Computed values

cadmium telluride (No. 216) ((110) biaxial tension, equal in-plane strains, zero out-of-plane normal stress) was studied in r2SCAN meta-GGA (remark: not checked against measurements; in r2SCAN an instability sets in before the peak), where its biaxial σ_ideal (true stress, first peak) equals 6.46 GPa, its biaxial ε_eng at σ_peak equals 16 % and its theoretical strength as a fraction of the biaxial elastic modulus equals 0.098.